Calculated properties

We ran r2SCAN+rVV10//rev-vdW-DF2 on the transfer of N(CH3)2 from adsorbed Al(N(CH3)2)Br to the Al-terminated Al3Ti(110) surface leaving adsorbed AlBr (remark: the same calculation in rev-vdW-DF2 missed its lab check) and found that its energy barrier for the surface reaction from the adsorbed initial state is 1.06 eV.